| formula | case | theory | remark | result |
|---|---|---|---|---|
| H2O* → OH* + H* on Ru(0001) already carrying 2.9 × 10¹⁴ CH2CHCH2/cm² | slab area 1.02 × 10⁻¹⁴ cm² per cell | harmonic transition-state theory on r2SCAN+rVV10//rev-vdW-DF2 | the same calculation in rev-vdW-DF2 missed its lab check on clean surfaces' barriers | log10 of the forward rate coefficient in s⁻¹ at 200 °C 7.8; log10 of the forward rate coefficient in s⁻¹ at 300 °C 8.6; log10 of the forward rate coefficient in s⁻¹ at 400 °C 9.2; 300 °C reverse rate constant per site at unit coverages, log10(k/s⁻¹) 2.3 |
| the reaction Ni(tmeda)Cl2* + Al* → Ni(tmeda)Cl* + AlCl* on Al/Ni-terminated NiAl(110) precovered with 12.2 Al per nm² | 1.64 nm² cell, tmeda: tetramethylethylenediamine | harmonic transition-state theory on r2SCAN+rVV10//rev-vdW-DF2 | the same calculation in rev-vdW-DF2 missed its lab check on clean surfaces' barriers; an adsorbed state may be short-lived; it may split as it lands; the surface itself rearranges; may be too fast, as any rise to the separated fragments isn't counted | log10 of the forward reaction rate per site in s⁻¹ at unit coverages and 200 °C 6.6; log10 of the forward reaction rate per site in s⁻¹ at unit coverages and 300 °C 7.6; log10 of the forward reaction rate per site in s⁻¹ at unit coverages and 400 °C 8.3 |
| reaction SiH3CH3* → CH3* + SiH3* on Si-terminated CoSi2(111) precovered with 2.7 Me-amd per nm² | 1.49 nm² cell, Me-amd: N,N'-dimethylacetamidinate | harmonic transition-state theory on RPBE//rev-vdW-DF2 | the layer rearranges into a lower form than its reference; the layer has a lower arrangement that the search missed; counts from the reactant's rearranged layer; the top may be too high, as its layer is in a higher form than the reactant's; the barrier may be too low, as DFT didn't follow the whole path; the reactant is unbound in this method, so this means little | log10 of the forward rate coefficient in s⁻¹ at 200 °C -11.2; log10 of the forward rate coefficient in s⁻¹ at 300 °C -7.0; log10 of the forward rate coefficient in s⁻¹ at 400 °C -4.0 |
| reaction Al(CH3)2(Cp)* → Al(CH3)2* + (Cp)* on Al-terminated RuAl(100) | - | harmonic transition-state theory on RPBE//rev-vdW-DF2 | an adsorbate's ring lies on the surface, and has nearly left its metal | log10 of the forward rate coefficient in s⁻¹ at 200 °C 12.2; log10 of the forward rate coefficient in s⁻¹ at 300 °C 12.5; log10 of the forward rate coefficient in s⁻¹ at 400 °C 12.6 |